First-principles data

We ran r2SCAN+rVV10 on rocksalt Al0.75Sc0.25N co-doped with 2.08% Si on the cation sublattice and 2.08% C on the anion sublattice (fully relaxed, single Al35Sc12SiCN47 SQS) and found that its effective coordination number of Al is 5.9, its mean bond length of Al is 2.055 Å, its effective coordination number of Sc is 5.9, its mean bond length of Sc is 2.155 Å, its effective coordination number of Si is 5.0 and its mean bond length of Si is 1.948 Å. We ran r2SCAN+rVV10 on Al/P co-doped tetragonal HfO2 (P42/nmc) with 3.12% Al and 3.12% P on the cation sites (fully relaxed, single Hf30AlPO64 SQS) (remark: the tetragonal cell is distorted, and is tetragonal only on average) and found that its effective coordination number of Al is 4.8, its mean bond length of Al is 1.887 Å, its effective coordination number of Hf is 6.5, its mean bond length of Hf is 2.124 Å, its effective coordination number of P is 4.0 and its mean bond length of P is 1.560 Å. We ran r2SCAN+rVV10 on layered hexagonal (held flat) AlN with Ca on 25% of the cation sites and Sn on 25% of the cation sites (stress-free, one quasi-random Al24Ca12Sn12N48 cell) and found that its effective coordination number of Al is 4.1, its mean bond length of Al is 1.971 Å, its effective coordination number of Ca is 4.7, its mean bond length of Ca is 2.305 Å, its effective coordination number of Sn is 4.4 and its mean bond length of Sn is 2.112 Å. We ran r2SCAN+rVV10 on rock salt AlN with B on 4.17% of the cation sites and Y on 4.17% of the cation sites (stress-free, one quasi-random Al44B2Y2N48 cell) and found that its effective coordination number of Al is 5.7, its mean bond length of Al is 2.025 Å, its effective coordination number of Y is 6.0, its mean bond length of Y is 2.217 Å, its effective coordination number of B is 3.0 and its mean bond length of B is 1.491 Å. We ran r2SCAN+rVV10 on In/Y co-doped zinc-blende AlN (4.17% In and 4.17% Y, as fractions of cation sites) (fully relaxed, single Al44In2Y2N48 SQS) and found that its effective coordination number of Al is 4.0, its mean bond length of Al is 1.898 Å, its effective coordination number of Y is 4.0, its mean bond length of Y is 2.185 Å, its effective coordination number of In is 4.0 and its mean bond length of In is 2.113 Å. When zinc blende Al0.75Sc0.25N with Mg on 4.17% of the cation sites and Zr on 4.17% of the cation sites (stress-free, one quasi-random Al32Sc12Zr2Mg2N48 cell) is calculated with r2SCAN+rVV10, the effective coordination number of Al is 4.0, the mean bond length of Al is 1.911 Å, the effective coordination number of Sc is 4.0, the mean bond length of Sc is 2.067 Å, the effective coordination number of Mg is 4.0 and the mean bond length of Mg is 2.054 Å. When Ca/Ti co-doped zinc-blende Al0.75Sc0.25N (8.33% Ca and 8.33% Ti, as fractions of cation sites) (fully relaxed, single Al28Sc12Ti4Ca4N48 SQS) is calculated with r2SCAN+rVV10, the effective coordination number of Al is 4.0, the mean bond length of Al is 1.917 Å, the effective coordination number of Sc is 3.9, the mean bond length of Sc is 2.066 Å, the effective coordination number of Ca is 4.0 and the mean bond length of Ca is 2.267 Å. We ran r2SCAN+rVV10 on Al0.67Sc0.33N with dual cation substitution by Zn (4.17%) and Si (4.17%) in the layered-hexagonal (h-BN-type) phase, layers held planar (fully relaxed, single Al28Sc16Si2Zn2N48 SQS) and found that its effective coordination number of Al is 4.5, its mean bond length of Al is 1.972 Å, its effective coordination number of Sc is 4.8, its mean bond length of Sc is 2.110 Å, its effective coordination number of Si is 4.4 and its mean bond length of Si is 1.858 Å. We ran r2SCAN+rVV10 on layered hexagonal (held flat) AlN with Mg on 25% of the cation sites and Hf on 25% of the cation sites, with the dopants filling whole columns along c (fully relaxed Al24Mg12Hf12N48 supercell) and found that its effective coordination number of Al is 4.2, its mean bond length of Al is 1.957 Å, its effective coordination number of Mg is 4.8, its mean bond length of Mg is 2.122 Å, its effective coordination number of Hf is 4.8 and its mean bond length of Hf is 2.092 Å. We ran r2SCAN+rVV10 on layered hexagonal (held flat) AlN with Be on 25% of the cation sites and Sn on 25% of the cation sites (stress-free, one quasi-random Al24Be12Sn12N48 cell) and found that its effective coordination number of Al is 3.8, its mean bond length of Al is 1.910 Å, its effective coordination number of Be is 2.9, its mean bond length of Be is 1.726 Å, its effective coordination number of Sn is 4.3 and its mean bond length of Sn is 2.070 Å. We ran r2SCAN+rVV10 on NaCl-type AlN with 16.7% B and 16.7% Lu substitution on the cation sublattice (fully relaxed, single Al32B8Lu8N48 SQS) and found that its effective coordination number of Al is 4.9, its mean bond length of Al is 2.004 Å, its effective coordination number of Lu is 5.6, its mean bond length of Lu is 2.244 Å, its effective coordination number of B is 3.0 and its mean bond length of B is 1.491 Å. When aluminum-doped antipolar orthorhombic Pbca ZrO2 with 6.25% of cation sites taken by Al, 1.56% of O sites vacant for charge compensation and dopants filling consecutive adjacent cation planes normal to the polar-phase c axis (fully relaxed Zr30Al2O63 supercell) is calculated with r2SCAN+rVV10, the effective coordination number of Al is 5.3, the mean bond length of Al is 1.941 Å, the effective coordination number of Zr is 6.8, the mean bond length of Zr is 2.145 Å, the effective coordination number of O is 3.4 and the mean bond length of O is 2.128 Å.